compound  system  method  remark  result
loss of one O atom from adsorbed CH2CO to the Pt(111) surface, leaving CH2C* and O*  -  RPBE//rev-vdW-DF2  not checked against measurements  reaction energy (each species adsorbed separately) 1.06 eV
elementary step CH3C(O)CHC(CH2)O* + O* → CH2C(O)CHC(CH2)O* + OH* on Mo(111)  -  rev-vdW-DF2  not checked against measurements  reaction energy (each species adsorbed separately) 0.25 eV
non-crystalline Al2O3 with 7.2 surface OH groups per square nanometer  reaction O-H* + MoO2Cl2 → O-MoO2Cl* + HCl at a full inhibitor layer of butyltrihydroxysilane (bound by Si(nBu)(OH)3 + OH* → SiC4H11O3* + H2O; 3.6 per nm²), less one molecule per cell,, in-plane cell area 1.11 nm²  r²SCAN+rVV10  not checked against measurements; one patch of a glass that a learned potential made; the slab has a lower form  reaction energy (from the separated reactants to the adsorbed products) -0.94 eV
cleavage of SiH* to H* + Si* on Ru(0001) with a preadsorbed O adlayer of areal density 11.8 nm⁻²  slab cell with a surface area of 1.02 nm²  optB88-vdW//rev-vdW-DF2  not checked against measurements  reaction energy (each species adsorbed separately) 0.42 eV
amorphous SiO2 with 4.1 OH per nm²  reaction [C4H7O2]* + Hf(NMe2)4 → NMe2* + [C4H7O2]Hf(NMe2)3 (Hf(NMe2)4 = tetrakis(dimethylamido)hafnium) at a full inhibitor layer of butanoic acid (bound by nPrCOOH + OH* → C4H7O2* + H2O; 3.4 per nm²), less one molecule per cell,, 1.45 nm² cell  ωB97M-V//r²SCAN+rVV10  not checked against measurements; one patch of a glass that a learned potential made; the slab has a lower form  reaction energy (from the separated reactants to the separated products) -0.45 eV
dissociation step *CCHCH2CCCHC → *CHCCCH2CHC + *C on the (111) facet of Ir  -  r²SCAN+rVV10//rev-vdW-DF2  not checked against measurements  reaction energy (each species adsorbed separately) 0.02 eV
the reaction cyclo[CH2CH2CH2CH2CH2]* → cyclo[CH2CH2CH2CH2CH]* + H* on Al/Co-terminated CoAl(110)  -  RPBE//rev-vdW-DF2  not checked against measurements  reaction energy (each species adsorbed separately) 0.33 eV
a-Si3N4 with an areal density of 4.3 per nm² for NH2 and 4.3 per nm² for NH  reaction N-H* + Mo(C6H6)2 → N-Mo(C6H6)(C6H6·H)*, in-plane cell area 1.16 nm²  ωB97M-V//r²SCAN+rVV10  not checked against measurements; a structure isn't fully relaxed; its edge-sharing tetrahedra may be unusually reactive; one patch of a glass that a learned potential made; the slab has a lower form  reaction energy (from the separated reactants to the adsorbed products) 0.37 eV
(CH3)3CN* → CH3C(CH2)(CH3)N* + H* on the Mo/Si-terminated (110) surface of tetragonal MoSi2  -  r²SCAN+rVV10//rev-vdW-DF2  not checked against measurements  reaction energy (each species adsorbed separately) 0.62 eV
bare NiAl(110)  reaction Mo(CO)6 → Mo(CO)5* + CO*, 0.92 nm² cell  RPBE//r²SCAN+rVV10  not checked against measurements  reaction energy (from the separated reactants to the adsorbed products, with the surface annealed) 0.02 eV
the reaction Al(acac)Cl* → Al(acac)* + Cl* on Al/Ir-terminated IrAl(110)  acac: acetylacetonate  RPBE//rev-vdW-DF2  this method puts whole depositions too far uphill  reaction energy (each species adsorbed separately) -0.40 eV
wurtzite CoO(0001) with 5.7 bridging OH per nm² (a model of cobalt's native oxide)  reaction O-H* + Ru(tmm)(CO)3 → O-Ru(CO)3(tmm·H)* (Ru(tmm)(CO)3 = tricarbonyl(trimethylenemethane)ruthenium) at a full inhibitor layer of acetic acid (bound by AcOH + OH* → C2H3O2* + H2O; 5.7 per nm²), less one molecule per cell,, 1.40 nm² cell  rev-vdW-DF2//r²SCAN+rVV10  not checked against measurements; other bonds change too; this method nearly closes the oxide's gap  reaction energy (from the separated reactants to the adsorbed products) -0.70 eV